Simulation summary

Calculations on rhombohedral Al3GaSb2As2 (space group R3m, No. 160) with GGA-PBEsol yield an isotropic shear modulus μ (Hill approximation) of 31.78 GPa, a Hill Young's modulus E_H of 80.89 GPa, an elastic tensor component C11 of 104.5 GPa, an elastic tensor component C12 of 38.69 GPa, an elastic tensor component C13 of 32.20 GPa and an elastic tensor component C33 of 119.2 GPa.
With r²SCAN, we obtain for SnSi3C4 (space group P-43m) (-3.6% uniaxial strain along [111], other dimensions held) a static dielectric constant κ of 10.8.
With r²SCAN, we obtain for orthorhombic Cd3MgSe4 (space group Amm2, No. 38) (+3% strain along the [100] axis, no transverse cell relaxation) a conduction-band effective mass of 0.12 m0.
Calculations on Hf5TaN6 (space group P2/m) with GGA-PBEsol yield a V/N of 11.2 Å3/atom.
Calculations on trigonal HgZn7S8 (space group P3m1, No. 156) with MACE-MPA-0 (machine-learned potential) yield an isotropic shear modulus μ (Hill approximation) of 28.53 GPa, a Hill Young's modulus E_H of 74.93 GPa, an elastic tensor component C11 of 105.3 GPa, an elastic tensor component C12 of 52.49 GPa, an elastic tensor component C13 of 39.67 GPa and an elastic tensor component C33 of 127.7 GPa.
Calculations on monoclinic AlGa3As3Sb (space group Cm, No. 8) (+0.8% strain applied along the [001] axis) with GGA-PBEsol (remark: doubtful: the gap is so narrow that the bands may be inverted) yield a reciprocal of the direction-averaged inverse hole effective mass of 0.073 m0.
Calculations on Ta4Nb2N3 (space group Cm) (+2% biaxial strain in the (001) plane) with GGA-PBE yield a density of states N(E) averaged over approximately E_F ± 0.2 eV of 0.389 states/eV per atom.
With PET-OMat-S (machine-learned potential), we obtain for cubic Ir4ScY (space group F-43m, No. 216) a B_0 of 202 GPa.